According to PBEsol, NbNiPd [Pmmn] (2 + 2 superlattice) has a N(E) within ~0.4 eV of E_F of 0.695 states/eV per atom.

According to HSEsol, GaPd2CaSr [P2] (2 + 2 superlattice) has a N(E) within ~0.4 eV of E_F of 0.395 states/eV per atom.